Relaxed structures from a DFT study of these cases:
- interstitial N in AuAl (P21/m)
- interstitial N next to a vacancy of Al in AuAl (P21/m)
- the rearranged defect that replaces one Au with N in AuAl (P21/m)
- the rearranged defect that began as N on Au's site in AuAl (P21/m)
- N at a vacancy of Au near Au on Al's site in AuAl (P21/m)

They can include metastable forms and reference structures, such as a clean host or a free molecule. Learned potentials proposed many of the starting structures, and made any amorphous part.

A periodic cell (Al119Au120N), relaxed in r2SCAN:
240
Lattice="-5.8495 10.2845 -12.6805 5.8495 10.2845 12.6805 12.8921 10.2845 -6.3193" pbc="T T T"
Al 7.512 21.424 -17.881
Au 5.758 18.009 -15.874
Au 1.801 16.326 -15.833
Au 8.134 19.712 -15.812
Al 3.403 18.021 -14.721
Al 6.357 16.299 -13.804
Al 6.37 19.712 -13.802
Au 2.44 16.316 -12.797
Au 8.774 16.272 -12.783
Au 8.776 19.712 -12.787
Au 8.774 23.151 -12.783
Au 4.839 14.594 -12.552
Au 4.852 18.012 -12.542
Al 0.911 14.621 -11.52
Al 7.261 14.573 -11.522
Al 7.267 17.993 -11.523
Al 7.267 21.431 -11.523
Al -2.405 12.868 -10.621
Al 3.876 12.907 -10.649
Al 3.91 16.288 -10.625
Al 10.234 16.273 -10.616
Al 3.898 19.712 -10.605
Al 10.223 19.712 -10.618
Al 10.234 23.15 -10.616
Al 10.285 26.647 -10.639
Au 5.48 11.204 -9.614
Au -0.808 11.138 -9.544
Au 7.904 12.804 -9.534
Au 1.534 12.868 -9.487
Au -0.844 14.601 -9.509
Au 5.507 14.564 -9.515
Au 1.547 16.292 -9.474
Au 7.87 16.278 -9.467
Au 5.497 17.997 -9.508
Au 7.864 19.712 -9.47
Au 5.497 21.427 -9.508
Au 7.87 23.146 -9.467
Al -3.17 7.713 -8.384
Al -3.17 11.141 -8.384
Al 3.153 11.153 -8.406
Al 9.457 14.532 -8.393
Al 3.128 14.576 -8.366
Al 3.132 17.996 -8.354
Al 9.451 17.997 -8.367
Al 9.451 21.427 -8.367
Al 9.457 24.892 -8.393
Al -0.208 9.427 -7.494
Al 6.137 12.818 -7.516
Al -0.219 12.853 -7.482
Al -0.19 16.268 -7.457
Al 6.114 16.27 -7.46
Al 6.118 19.712 -7.457
Al 6.114 23.153 -7.46
Al 6.017 9.427 -7.406
Au 2.204 9.427 -6.483
Au 2.198 12.84 -6.463
Au 8.547 12.806 -6.494
Au 8.519 9.427 -6.432
Au 2.22 16.277 -6.422
Au 8.529 16.268 -6.447
Au 2.192 19.712 -6.425
Au 8.527 19.712 -6.429
Au 8.529 23.156 -6.447
Au 10.948 11.135 -6.281
Au 10.948 28.289 -6.281
Au -1.718 7.717 -6.216
Au 4.585 7.681 -6.21
Au -1.718 11.138 -6.216
Au 4.585 11.174 -6.21
Au 4.625 14.526 -6.23
Au -1.726 14.569 -6.219
Au 10.923 14.568 -6.209
Au 4.608 17.999 -6.208
Au 10.909 17.982 -6.202
Au 4.608 21.425 -6.208
Au 10.909 21.442 -6.202
Au 10.923 24.856 -6.209
Al 0.695 7.728 -5.198
Al 7.005 7.707 -5.2
Al 0.695 11.127 -5.198
Al 7.005 11.147 -5.2
Al 0.695 14.539 -5.207
Al 7.05 14.518 -5.22
Al 13.347 14.582 -5.162
Al 0.675 17.995 -5.176
Al 7.026 17.981 -5.188
Al 13.303 17.952 -5.189
Al 7.026 21.443 -5.188
Al 13.303 21.472 -5.189
Al 13.347 24.842 -5.162
Al 7.05 24.906 -5.22
Al 13.362 28.285 -5.2
Al 3.658 6.023 -4.287
Al 3.634 9.427 -4.298
Al 10.031 9.427 -4.328
Al 3.658 12.832 -4.287
Al 10.013 12.825 -4.318
Al 3.732 16.254 -4.298
Al 9.999 16.269 -4.276
Al 3.705 19.712 -4.28
Al 10.002 19.712 -4.275
Al 9.999 23.155 -4.276
Al 10.013 26.599 -4.318
Au -1.061 4.278 -3.202
Au -1.08 7.714 -3.195
Au 5.248 7.739 -3.172
Au 7.65 9.427 -3.166
Au -1.08 11.141 -3.195
Au 5.248 11.116 -3.172
Au 11.607 11.13 -3.193
Au 7.65 12.813 -3.153
Au 5.292 14.516 -3.209
Au -1.061 14.577 -3.202
Au 11.588 14.554 -3.168
Au 1.388 16.203 -3.162
Au 5.284 17.985 -3.174
Au 1.353 19.712 -3.15
Au 13.985 19.712 -3.199
Au 5.284 21.439 -3.174
Au 11.588 24.869 -3.168
Au 1.308 6.015 -3.14
Au 1.28 9.427 -3.121
Au 1.308 12.84 -3.14
Au 13.968 12.843 -3.133
Au 7.633 16.251 -3.144
Au 13.944 16.308 -3.103
Au -0.922 17.898 -3.077
Au 11.583 18 -3.145
Au 7.632 19.712 -3.139
Au 11.583 21.424 -3.145
Au 13.944 23.115 -3.103
Au 7.633 23.173 -3.144
Au 13.968 26.581 -3.133
Al 2.954 4.334 -2.029
Al 2.879 7.742 -2.008
Al 2.879 11.113 -2.008
Al 9.253 11.119 -2.04
Al 2.954 14.521 -2.029
Al 9.227 14.533 -2.043
Al 2.909 17.971 -2.048
Al 9.187 17.98 -2.035
Al 9.187 21.444 -2.035
Al 2.909 21.453 -2.048
Al 9.227 24.891 -2.043
Al -0.384 19.712 -1.15
Al 12.132 19.712 -1.175
Al -0.41 2.63 -1.126
Al -0.461 6 -1.148
Al 5.879 6.018 -1.131
Al -0.474 9.427 -1.12
Al 5.892 9.427 -1.127
Al 5.879 12.837 -1.131
Al 12.207 12.84 -1.123
Al -0.461 12.855 -1.148
Al -0.41 16.225 -1.126
Al 5.843 16.22 -1.14
Al 12.211 16.274 -1.084
Al 5.867 19.712 -1.126
Al 5.843 23.203 -1.14
Al 12.211 23.15 -1.084
Au 1.979 2.594 -0.111
Au 1.958 6.003 -0.118
Au 8.296 9.427 -0.102
Au 8.29 12.823 -0.116
Au 1.958 12.851 -0.118
Au 8.24 16.198 -0.128
Au 1.979 16.261 -0.111
Au 14.603 16.335 -0.062
Au 2.001 19.712 -0.118
Au 8.277 19.712 -0.107
Au 14.603 23.089 -0.062
Au 8.24 23.226 -0.128
Au 1.933 9.427 -0.027
Au 4.365 7.723 0.133
Au 4.365 11.132 0.133
Au 10.701 11.127 0.139
Au 10.688 14.545 0.129
Au 10.608 17.911 0.104
Au 4.371 17.974 0.114
N 13.377 19.712 0.135
Au 4.371 21.45 0.114
Au 10.608 21.513 0.104
Au 4.352 4.333 0.165
Au 4.352 14.522 0.165
Al 6.794 17.964 1.122
Al 13.181 18.185 1.093
Al 13.181 21.239 1.093
Al 6.794 21.46 1.122
Al 6.775 7.729 1.17
Al 6.775 11.126 1.17
Al 6.761 14.518 1.16
Al 13.11 14.566 1.158
Al 9.725 16.232 2.032
Al 3.455 19.712 2.037
Al 9.795 19.712 2.007
Al 16.134 23.061 2.041
Al 3.394 6.045 2.085
Al 3.479 9.427 2.078
Al 3.394 12.81 2.085
Al 9.759 12.852 2.056
Al 3.444 16.272 2.059
Au 15.978 19.712 2.09
Au 13.754 16.335 3.146
Au 11.329 17.935 3.066
Au 5.041 18.001 3.136
Au 5.018 7.705 3.194
Au 7.386 9.427 3.238
Au 5.018 11.15 3.194
Au 7.396 12.848 3.206
Au 5.005 14.538 3.171
Au 11.356 14.575 3.166
Au 7.383 16.271 3.194
Au 7.421 19.712 3.169
Au 13.529 19.712 3.402
Al 15.353 18.097 4.2
Al 15.353 21.327 4.2
Al 2.631 4.303 4.31
Al 8.982 11.143 4.326
Al 2.631 14.552 4.31
Al 8.978 14.564 4.314
Al 9.002 17.986 4.275
Al 2.598 7.797 4.393
Al 2.598 11.058 4.393
Al 5.66 12.872 5.223
Al 5.631 16.286 5.198
Al 11.986 16.321 5.164
Al 5.597 9.427 5.251
Au 8.047 16.299 6.218
Au 14.397 16.334 6.187
Au 8.069 12.862 6.258
Au 4.137 7.674 6.436
Au 4.137 11.181 6.436
Au 4.124 14.57 6.461
Au 10.475 14.613 6.451
Al 6.525 11.145 7.504
Al 6.544 14.6 7.474
Al 9.582 12.886 8.383
Au 7.237 12.936 9.519
Au 11.142 14.623 9.471
Au 4.928 11.241 9.604

A periodic cell (Al119Au120N), relaxed in r2SCAN:
240
Lattice="-5.8495 10.2845 -12.6805 5.8495 10.2845 12.6805 12.8921 10.2845 -6.3193" pbc="T T T"
Al 7.47 21.291 -17.914
Au 1.756 16.274 -15.774
Au 5.714 18.008 -15.664
Au 8.107 19.749 -15.741
Al 3.29 18.005 -14.641
Al 6.347 16.254 -13.747
Al 6.348 19.746 -13.741
Au 8.78 23.168 -12.77
Au 2.426 16.268 -12.715
Au 8.763 16.278 -12.742
Au 8.761 19.709 -12.742
Au -1.498 14.525 -12.57
Au 4.842 14.532 -12.529
Au 4.819 17.998 -12.525
Al 0.919 14.489 -11.555
Al 7.281 14.509 -11.508
Al 7.236 17.994 -11.498
Al 7.279 21.473 -11.501
Al -2.417 12.799 -10.658
Al 3.903 12.823 -10.635
Al 3.976 16.262 -10.608
Al 10.25 16.266 -10.599
Al 3.951 19.728 -10.606
Al 10.246 19.719 -10.591
Al 10.27 23.209 -10.626
Au -0.825 14.525 -9.557
Au 1.563 16.25 -9.557
Au -0.827 11.092 -9.543
Au 5.484 11.116 -9.533
Au 7.919 12.729 -9.482
Au 1.548 12.822 -9.493
Au 5.527 14.505 -9.515
Au 7.869 16.26 -9.486
Au 5.506 18.002 -9.459
Au 7.868 19.724 -9.48
Au 5.52 21.468 -9.506
Au 7.905 23.248 -9.479
Al -3.212 7.708 -8.361
Al 3.131 11.09 -8.39
Al 3.133 14.549 -8.372
Al 9.44 14.514 -8.388
Al 3.097 17.991 -8.401
Al 9.435 17.989 -8.37
Al 9.434 21.47 -8.389
Al 9.55 24.979 -8.419
Al -3.16 11.147 -8.348
N 11.552 28.246 -7.833
Al -0.221 9.412 -7.47
Al -0.218 12.807 -7.491
Al 6.139 12.789 -7.487
Al -0.118 16.19 -7.543
Al 6.151 16.219 -7.47
Al 6.147 19.758 -7.46
Al 6.136 23.208 -7.49
Al 6.087 9.392 -7.449
Au 8.518 9.414 -6.481
Au 2.211 12.806 -6.485
Au 8.557 12.754 -6.509
Au 2.24 16.313 -6.453
Au 2.222 19.669 -6.452
Au 8.546 23.207 -6.486
Au 2.191 9.42 -6.442
Au 8.556 16.248 -6.445
Au 8.555 19.73 -6.446
Au 10.958 11.016 -6.289
Au -1.71 14.57 -6.284
Au 4.648 17.986 -6.29
Au -1.733 7.716 -6.202
Au 4.596 7.704 -6.172
Au -1.725 11.125 -6.188
Au 4.597 11.121 -6.211
Au 4.631 14.514 -6.24
Au 10.929 14.503 -6.241
Au 10.93 17.984 -6.241
Au 4.627 21.471 -6.244
Au 10.924 21.488 -6.245
Au 10.942 24.944 -6.225
Au 10.854 28.294 -5.709
Al 0.719 14.554 -5.277
Al 0.68 7.713 -5.18
Al 7.03 7.726 -5.164
Al 0.69 11.144 -5.184
Al 7.009 11.115 -5.181
Al 7.069 14.489 -5.226
Al 13.348 14.502 -5.218
Al 7.052 17.988 -5.232
Al 13.337 17.983 -5.226
Al 7.059 21.479 -5.22
Al 13.329 21.495 -5.231
Al 7.021 24.875 -5.179
Al 13.316 24.972 -5.215
Al 0.561 18.004 -5.141
Al 13.381 28.279 -5.001
Al 3.785 19.712 -4.356
Al 3.667 5.995 -4.268
Al 3.655 9.439 -4.268
Al 9.994 12.795 -4.339
Al 3.646 12.856 -4.303
Al 10.048 16.245 -4.309
Al 3.781 16.272 -4.349
Al 10.045 19.734 -4.315
Al 9.988 23.173 -4.31
Al 9.927 9.51 -4.215
Al 9.945 26.504 -4.194
Au -1.056 14.747 -3.332
Au 1.366 16.29 -3.314
Au 1.378 19.703 -3.303
Au -1.062 4.244 -3.185
Au -1.073 7.71 -3.167
Au 5.244 7.722 -3.155
Au 11.587 11.149 -3.162
Au -1.073 11.189 -3.184
Au 5.233 11.164 -3.16
Au 13.973 12.799 -3.161
Au 1.284 12.916 -3.16
Au 5.298 14.532 -3.216
Au 11.599 14.501 -3.208
Au 13.95 16.241 -3.193
Au 7.671 16.256 -3.181
Au 5.326 17.99 -3.219
Au 11.608 17.993 -3.215
Au 7.67 19.715 -3.177
Au 13.949 19.749 -3.232
Au 5.309 21.44 -3.209
Au 11.595 21.468 -3.198
Au 1.296 5.989 -3.141
Au 1.283 9.445 -3.135
Au 7.599 9.457 -3.091
Au 7.648 12.833 -3.141
Au 7.646 23.147 -3.133
Au 13.968 23.162 -3.15
Au 11.583 24.832 -3.145
Au 13.949 26.525 -3.061
Al 9.257 14.543 -2.056
Al 2.922 14.611 -2.058
Al 2.927 17.988 -2.148
Al 9.245 17.99 -2.076
Al 2.931 21.382 -2.062
Al 9.247 21.421 -2.051
Al 2.888 4.269 -2.032
Al 2.859 7.718 -2.031
Al 2.847 11.184 -2.034
Al 9.227 11.158 -1.983
Al 9.21 24.841 -1.982
Al -0.454 16.346 -1.373
Al -0.42 19.566 -1.391
Al -0.449 2.503 -1.157
Al -0.475 12.95 -1.173
Al 5.882 16.278 -1.174
Al 12.21 16.27 -1.173
Al 5.892 19.689 -1.164
Al 12.21 19.703 -1.18
Al -0.454 5.958 -1.141
Al 5.865 5.985 -1.099
Al 5.856 9.447 -1.1
Al -0.467 9.457 -1.137
Al 5.869 12.909 -1.127
Al 12.229 12.867 -1.113
Al 5.86 23.079 -1.13
Al 12.227 23.112 -1.103
Au 8.296 16.28 -0.168
Au 14.629 16.284 -0.172
Au 1.889 16.379 -0.203
Au 1.904 19.59 -0.196
Au 14.606 19.713 -0.193
Au 1.953 2.485 -0.128
Au 1.965 5.97 -0.109
Au 1.956 9.449 -0.105
Au 1.941 12.937 -0.122
Au 8.288 12.901 -0.097
Au 8.299 19.685 -0.138
Au 8.289 23.077 -0.115
Au 14.624 23.078 -0.072
Au 8.274 9.452 -0.044
Au 4.344 7.711 0.108
Au 4.343 11.189 0.104
Au 4.34 14.626 0.128
Au 10.718 14.587 0.132
Au 4.366 17.983 0.09
Au 10.709 17.985 0.097
Au 4.344 21.347 0.124
Au 10.71 21.385 0.128
Au 10.694 11.18 0.163
Al 6.758 11.205 1.14
Al 6.77 14.625 1.145
Al 6.773 17.974 1.121
Al 13.131 18.017 1.111
Al 6.778 21.361 1.141
Al 6.741 7.726 1.159
Al 13.146 14.647 1.172
Al 13.131 21.317 1.17
Al 16.163 16.55 1.942
Al 3.456 5.98 2.031
Al 3.464 9.45 2.02
Al 3.425 12.891 2.034
Al 3.367 16.299 2.026
Al 9.706 16.275 2.021
Al 3.379 19.678 2.027
Al 9.758 19.667 2.04
Al 9.774 12.901 2.067
Al 16.136 23.048 2.063
Au 16.235 19.231 2.172
Au 5.024 11.175 3.147
Au 5.006 14.606 3.146
Au 11.32 17.923 3.135
Au 4.989 17.985 3.146
Au 5.021 7.716 3.174
Au 7.401 9.455 3.163
Au 7.396 12.884 3.191
Au 11.368 14.64 3.159
Au 7.376 16.304 3.213
Au 13.827 16.427 3.239
Au 7.392 19.658 3.196
Au 13.629 19.607 3.262
Al 2.58 7.724 4.208
Al 15.412 21.217 4.17
Al 2.647 4.253 4.254
Al 2.654 11.141 4.276
Al 8.976 11.161 4.313
Al 2.669 14.542 4.339
Al 8.986 14.6 4.307
Al 9.002 17.979 4.328
Al 15.585 18.064 4.39
Al 5.673 9.473 5.18
Al 5.635 12.879 5.198
Al 5.615 16.284 5.226
Al 11.979 16.307 5.225
Au 4.215 7.626 6.211
Au 8.056 12.875 6.224
Au 8.039 16.28 6.244
Au 14.373 16.309 6.235
Au 4.143 11.136 6.429
Au 4.117 14.553 6.49
Au 10.452 14.588 6.473
Al 6.54 11.131 7.433
Al 6.536 14.562 7.491
Al 9.543 12.857 8.381
Au 4.896 11.114 9.486
Au 7.201 12.85 9.515
Au 11.11 14.566 9.518

A periodic cell (Al119Au120N), relaxed in r2SCAN:
240
Lattice="-5.8495 10.2845 -12.6805 5.8495 10.2845 12.6805 12.8921 10.2845 -6.3193" pbc="T T T"
Au 1.785 16.295 -15.794
Au 5.793 17.874 -15.806
Au 8.111 19.712 -15.802
Al 3.407 17.974 -14.695
Al 6.372 19.712 -13.8
Al 6.381 16.256 -13.749
Au 2.439 16.302 -12.763
Au 8.792 16.273 -12.761
Au 8.775 19.712 -12.787
Au 8.792 23.15 -12.761
Au 4.835 14.568 -12.546
Au 4.862 18.006 -12.534
Al 0.92 14.572 -11.531
Al 7.257 14.552 -11.517
Al 7.28 18.003 -11.509
Al 7.28 21.421 -11.509
Al 3.789 12.945 -10.659
Al -2.397 9.427 -10.61
Al -2.408 12.88 -10.62
Al 3.924 16.286 -10.609
Al 10.264 16.271 -10.615
Al 3.892 19.712 -10.613
Al 10.211 19.712 -10.612
Al 10.264 23.153 -10.615
Au 5.457 11.286 -9.593
Au -0.823 11.153 -9.523
Au 7.865 12.825 -9.475
Au 5.479 14.542 -9.495
Au -0.838 14.614 -9.521
Au 1.539 16.323 -9.488
Au 7.87 16.256 -9.477
Au 5.503 18.012 -9.513
Au 5.503 21.412 -9.513
Au 7.87 23.168 -9.477
Au 1.495 12.904 -9.45
Au 7.871 19.712 -9.446
Al -3.193 7.702 -8.378
Al -3.193 11.153 -8.378
Al 3.112 11.163 -8.421
Al 9.471 14.548 -8.387
Al 9.458 17.974 -8.371
Al 9.458 21.45 -8.371
Al 9.471 24.876 -8.387
Al 3.106 14.615 -8.341
Al 3.138 18.003 -8.347
Al -0.183 9.427 -7.505
Al 6.102 12.838 -7.456
Al -0.185 16.285 -7.473
Al 6.114 16.29 -7.473
Al 6.114 23.134 -7.473
Al -0.249 12.868 -7.449
Al 6.096 19.712 -7.443
Au 2.226 9.427 -6.494
Au 2.222 12.83 -6.479
Au 8.542 12.834 -6.513
Au 8.523 19.712 -6.461
Au 2.186 16.337 -6.386
Au 8.52 16.27 -6.439
Au 2.164 19.712 -6.422
Au 8.52 23.154 -6.439
Au 4.724 7.892 -6.345
Au 4.724 10.963 -6.345
Au 10.923 11.17 -6.296
Au 10.923 28.253 -6.296
Au -1.716 7.746 -6.222
Au -1.716 11.109 -6.222
Au -1.72 14.611 -6.196
Au 4.595 14.59 -6.211
Au 10.924 14.609 -6.197
Au 4.6 17.987 -6.189
Au 10.919 17.971 -6.211
Au 4.6 21.437 -6.189
Au 10.919 21.453 -6.211
Au 10.924 24.815 -6.197
Au 8.62 9.427 -5.899
Al 6.995 7.619 -5.152
Al 0.704 7.732 -5.219
Al 0.704 11.123 -5.219
Al 6.995 11.236 -5.152
Al 13.339 11.176 -5.17
Al 7.026 14.538 -5.201
Al 0.706 14.559 -5.208
Al 13.347 14.598 -5.183
Al 7.021 17.998 -5.184
Al 13.326 18.014 -5.187
Al 7.021 21.426 -5.184
Al 13.326 21.409 -5.187
Al 13.347 24.826 -5.183
Al 7.026 24.886 -5.201
Al 13.339 28.248 -5.17
Al 0.598 18.028 -5.117
Al 3.689 6.049 -4.363
Al 3.689 12.806 -4.363
Al 3.705 9.427 -4.313
Al 9.969 12.831 -4.34
Al 3.709 16.285 -4.255
Al 9.994 16.274 -4.266
Al 3.637 19.712 -4.278
Al 9.966 19.712 -4.305
Al 9.994 23.15 -4.266
Al 9.969 26.593 -4.34
Al 10.275 9.427 -4.135
Au -1.078 4.221 -3.221
Au 1.3 6.001 -3.176
Au -1.064 7.733 -3.204
Au 5.257 7.702 -3.167
Au 1.315 9.427 -3.166
Au -1.064 11.122 -3.204
Au 5.257 11.152 -3.167
Au 1.3 12.854 -3.176
Au 5.261 14.522 -3.194
Au 11.572 14.534 -3.178
Au -1.078 14.634 -3.221
Au 13.941 16.286 -3.152
Au 5.259 18.031 -3.166
Au 11.561 18.014 -3.182
Au 5.259 21.393 -3.166
Au 11.561 21.41 -3.182
Au 13.941 23.138 -3.152
Au 11.572 24.89 -3.178
Au 7.675 9.427 -3.126
Au 11.642 11.265 -3.126
Au 7.635 12.845 -3.113
Au 13.991 12.894 -3.114
Au 1.34 16.261 -3.144
Au 7.617 16.269 -3.149
Au 1.285 19.712 -3.105
Au 7.623 19.712 -3.118
Au 13.918 19.712 -3.112
Au 7.617 23.155 -3.149
Au 13.991 26.53 -3.114
Au -1.044 17.93 -2.971
Al 2.886 7.711 -2.061
Al 2.886 11.144 -2.061
Al 2.912 4.326 -2.043
Al 9.257 11.165 -2.014
Al 2.912 14.528 -2.043
Al 9.225 14.552 -2.037
Al 2.887 18.001 -2.015
Al 9.198 17.999 -2.031
Al 2.887 21.423 -2.015
Al 9.198 21.425 -2.031
Al 9.225 24.872 -2.037
Al -0.451 5.997 -1.179
Al 5.912 9.427 -1.161
Al -0.451 12.857 -1.179
Al 5.842 16.265 -1.156
Al 5.842 23.159 -1.156
Al -0.424 2.65 -1.102
Al 5.878 6 -1.102
Al -0.476 9.427 -1.138
Al 5.878 12.855 -1.102
Al 12.231 12.883 -1.068
Al -0.424 16.205 -1.102
Al 12.199 16.275 -1.14
Al -0.417 19.712 -1.064
Al 5.877 19.712 -1.087
Al 12.102 19.712 -1.106
Al 12.199 23.149 -1.14
Au 8.261 16.255 -0.164
Au 8.261 23.169 -0.164
Au 1.977 2.597 -0.106
Au 1.962 6.028 -0.124
Au 1.948 9.427 -0.148
Au 8.316 9.427 -0.116
Au 1.962 12.827 -0.124
Au 8.289 12.838 -0.082
Au 1.977 16.258 -0.106
Au 14.604 16.284 -0.122
Au 1.974 19.712 -0.061
Au 8.286 19.712 -0.055
Au 14.464 19.712 -0.116
Au 14.604 23.14 -0.122
Au 4.356 4.301 0.134
Au 4.37 7.743 0.1
Au 4.37 11.112 0.1
Au 10.712 11.134 0.147
Au 4.356 14.554 0.134
Au 10.685 14.572 0.135
Au 10.655 17.946 0.121
Au 4.362 17.981 0.138
Au 4.362 21.443 0.138
Au 10.655 21.477 0.121
Al 6.769 14.567 1.149
Al 6.782 17.952 1.146
Al 6.782 21.472 1.146
Al 6.773 7.753 1.155
Al 6.773 11.101 1.155
Al 13.107 14.587 1.163
Al 13.1 17.979 1.179
Al 13.1 21.445 1.179
Al 3.426 6.035 2.04
Al 3.386 9.427 2.029
Al 3.426 12.819 2.04
Al 9.638 16.194 2.022
Al 9.773 12.853 2.071
Al 3.441 16.259 2.06
Al 16.05 16.425 2.078
Al 9.856 19.712 2.066
Al 16.05 22.999 2.078
Au 15.978 19.712 2.158
Au 11.306 17.854 3.087
Au 7.412 19.712 3.145
Au 5 7.748 3.166
Au 7.388 9.427 3.24
Au 5 11.107 3.166
Au 7.389 12.816 3.192
Au 5.011 14.525 3.159
Au 11.329 14.597 3.185
Au 7.344 16.235 3.231
Au 13.714 16.315 3.205
Au 5.027 17.986 3.157
Al 15.081 18.219 4.245
Al 15.081 21.205 4.245
Al 2.67 4.319 4.31
Al 2.62 7.731 4.3
Al 2.62 11.124 4.3
Al 8.987 11.136 4.333
Al 2.67 14.536 4.31
Al 8.955 14.524 4.339
Al 8.961 17.976 4.26
N 14.015 19.712 4.587
Al 12.172 19.712 4.676
Al 5.664 12.855 5.207
Al 5.601 16.271 5.232
Al 11.952 16.301 5.224
Al 5.592 9.427 5.257
Au 8.072 16.31 6.202
Au 14.391 16.305 6.167
Au 8.035 12.803 6.294
Au 4.12 7.648 6.412
Au 4.12 11.207 6.412
Au 4.129 14.528 6.484
Au 10.445 14.55 6.47
Al 6.556 14.58 7.473
Al 6.448 11.111 7.563
Al 9.559 12.854 8.425
Au 7.19 12.878 9.537
Au 11.11 14.618 9.486
Au 4.806 11.21 9.709
